HfSnO4 [Pmmn]
functional: LDA
remark: doubtful: it includes the strain energy of another functional's geometry
energy of formation: -2.94 eV/atom

Fe2ReOsO8 [P21/m]
functional: PBE+U
energy of formation: -1.71 eV/atom